First-principles data

According to ωB97M-V//ωB97X-D3(BJ), the gas-phase oxidative addition Ru(CH3)Cp(CO) + Si2H6 → Ru(SiH3)2(CH3)Cp(CO) (remark: this method missed its lab check on transition metals' reaction enthalpies) has a reaction enthalpy at 298 K of -188.5 kJ/mol, a Gibbs energy of reaction at 100 °C and 1 bar of -114.5 kJ/mol, a Gibbs energy of reaction at 200 °C and 1 bar of -94.4 kJ/mol, a Gibbs energy of reaction at 300 °C and 1 bar of -74.4 kJ/mol and a Gibbs energy of reaction at 400 °C and 1 bar of -54.5 kJ/mol.